formula; symmetry; case; method; mean outward shift of the defect site's first shell of neighbours [Å]; largest shift of a host atom [Å]
As5 B2 Ga4 Sb1; P3m1, No. 156; neutral B monovacancy (V_B) (site 1 of 2), 36 atoms per supercell; DFT (r2SCAN); 0.156; 0.297